DFT results

compound, symmetry, case, theory, remark, result
orthorhombic Zr3TiN4, Cmmm, "neutral missing N atom (next to 2 Ti and 4 Zr), pure-element reservoirs, 32-atom supercell", DFT-LDA, doubtful: it includes the strain energy of another functional's geometry, defect formation enthalpy ΔHf 3.7 eV
A15 Nb3Au, -, "Zr-on-Au substitution, doped with 25% zirconium", r²SCAN, -, lattice constant a 5.252 Å; mean dopant-site bond length (CN = 12) 2.942 Å; per-atom volume change ΔV/V0 2.085 %
(110) tetragonal MoGaO4 surface, I41md, film 4.6 angstroms in thickness, r²SCAN, -, net spin moment 0.2 μB/atom
cubic strontium titanium trioxide, -, "H-on-O substitution, 1/24 substitution", r²SCAN, -, lattice constant a 3.909 Å; mean dopant-site bond length (CN = 2) 2.019 Å; per-atom volume change ΔV/V0 0.179 %
(001) orthorhombic GdVO3 surface, Pnma, film 7.9 angstroms in thickness, HSE, not the ground state, largest single-site spin moment (m_max) 6.948 μ_B
PdPtAs4, P21/c, -, r²SCAN, -, ΔHf -0.5 eV/atom
(001) orthorhombic HfPd8Al2 surface, Immm, film 12.2 angstroms in thickness, HISS, -, density of states within about 0.2 eV of the Fermi energy 0.233 states/eV per atom
Al2O3, Pbcn, "Zr substituting for Al, 1 in 16", r2SCAN+rVV10, doubtful: the cell isn't fully relaxed, substitution energy E_sub 2.1 eV
tetragonal La2Ni4GaSi3, P-4m2, "neutral La antisite on the Ni site (site 3 of 3), 30-atom simulation cell", HSE, -, density of states within about 0.4 eV of the Fermi energy 0.454 states/eV per atom
(11-20) trigonal CoAl5 surface, P-3m1, film 8.4 angstroms in thickness, optB88-vdW, doubtful: it includes the strain energy of another functional's geometry, surface energy per unit area 1.3 J m⁻²
monoclinic In6Ga2TeSe7, Cm, -, PET-OMat-S+D3(BJ) (machine-learned potential), -, K0 27 GPa
(110) tetragonal Ti4Fe5Al surface, P4/mmm, film 6.2 angstroms in thickness, r²SCAN, doubtful, density of states within about 0.2 eV of the Fermi energy 0.798 states/eV per atom; degree of spin polarisation around EF -35.45 %; largest single-site spin moment (m_max) 2.412 μ_B